First-principles data

rev-vdW-DF2 gives AlCl/Pt(111) (lateral cell area: 1.29 nm²) a Φ at 6.2 adsorbates per nm² of 5.23 eV, an average Bader charge per adsorbate at a coverage of 6.2 nm⁻² of 1.32 e, a Φ at 7.8 adsorbates per nm² of 5.15 eV, an average Bader charge per adsorbate at a coverage of 7.8 nm⁻² of 1.32 e, a Φ at 10.9 adsorbates per nm² of 4.39 eV and an average Bader charge per adsorbate at a coverage of 10.9 nm⁻² of 1.30 e.
rev-vdW-DF2 predicts that an adlayer of atomic I on Ni-terminated δ-Ni2Si(100) (axes b < a < c) (1.05 nm² cell) has a Φ at 1.0 adsorbates per nm² of 5.04 eV, an average Bader charge per adsorbate at a coverage of 1.0 nm⁻² of -0.22 e, a Φ at 1.9 adsorbates per nm² of 5.10 eV, an average Bader charge per adsorbate at a coverage of 1.9 nm⁻² of -0.21 e, a Φ at 2.9 adsorbates per nm² of 5.15 eV and an average Bader charge per adsorbate at a coverage of 2.9 nm⁻² of -0.21 e.
rev-vdW-DF2 gives an adlayer of NO on Mo/N-terminated β-Mo2N(001) (1.08 nm² cell) a Φ at 0.9 adsorbates per nm² of 4.42 eV, an average Bader charge per adsorbate at a coverage of 0.9 nm⁻² of -1.28 e, a Φ at 1.9 adsorbates per nm² of 4.71 eV, an average Bader charge per adsorbate at a coverage of 1.9 nm⁻² of -1.26 e, a Φ at 2.8 adsorbates per nm² of 4.99 eV and an average Bader charge per adsorbate at a coverage of 2.8 nm⁻² of -1.24 e.
rev-vdW-DF2 gives an adlayer of RhCp on Rh(211) (lateral cell area: 1.78 nm²) (remark: lies above a mixture of thinner and denser layers in rev-vdW-DF2) a Φ at 3.9 adsorbates per nm² of 3.95 eV and an average Bader charge per adsorbate at a coverage of 3.9 nm⁻² of -0.06 e.
PBEsol on rescaled r2SCAN geometries gives a free-standing 0.42 nm thick (100) film of TiN [Fm-3m] (2 atomic layers) (remark: this method missed its lab check on elements' work functions) a workfunction ϕ of 2.64 eV.
RPBE//r2SCAN+rVV10 predicts that Ni(111) + 4.8 Cl/nm² (adsorbed on the bare surface) (A = 0.62 nm² per surface cell) (remark: its electronic state is in doubt; r2SCAN+rVV10 missed its lab check on level shifts) has an electronic work function of 4.93 eV and a work-function difference, modified minus unmodified surface of 0.01 eV.
rev-vdW-DF2 gives Me-amd-covered Ru(0001) (1.59 nm² cell, Me-amd: N,N'-dimethylacetamidinate) a Φ at 2.5 adsorbates per nm² of 2.81 eV, an average Bader charge per adsorbate at a coverage of 2.5 nm⁻² of -0.46 e, a Φ at 3.1 adsorbates per nm² of 2.63 eV, an average Bader charge per adsorbate at a coverage of 3.1 nm⁻² of -0.48 e, a Φ at 3.8 adsorbates per nm² of 2.38 eV and an average Bader charge per adsorbate at a coverage of 3.8 nm⁻² of -0.50 e.
RPBE//r2SCAN+rVV10 predicts that initially bare Ir(111), after adsorbing 3.9 F per nm² (0.76 nm² cell) (remark: r2SCAN+rVV10 missed its lab check on level shifts) has an electronic work function of 6.45 eV and a work-function difference, modified minus unmodified surface of 1.09 eV.
rev-vdW-DF2 gives atomic C adlayer on Al/Ir-terminated IrAl(110) (lateral cell area: 1.02 nm²) (remark: the surface itself rearranges; at best metastable in rev-vdW-DF2) a Φ at 7.8 adsorbates per nm² of 5.47 eV and an average Bader charge per adsorbate at a coverage of 7.8 nm⁻² of -1.15 e.
r2SCAN+rVV10 predicts that pseudomorphic V/Co(0001) (θ = 1 ML) has an electronic work function (EWF) of 5.69 eV, a d_min between first-ML atoms and substrate Co of 2.60 Å, an average Bader charge of the first-layer atoms of 0.22 e, an absolute Hirshfeld spin moment per atom of the top layer of 0.34 Bohr magnetons and a top-layer d-band centroid relative to the Fermi energy of 0.64 eV.
PBEsol on rescaled r2SCAN geometries gives a suspended (111)-oriented film, 2.27 nm in thickness, of Cu [Fm-3m] (thickness of 11 atomic planes) (remark: this method missed its lab check on elements' work functions) a workfunction ϕ of 4.93 eV.
RPBE on rescaled r2SCAN geometries gives a suspended (110)-oriented film, 1.17 nm in thickness, of Ta [Im-3m] (thickness of 5 atomic planes) (remark: this method missed its lab check on elements' work functions) a workfunction ϕ of 4.61 eV.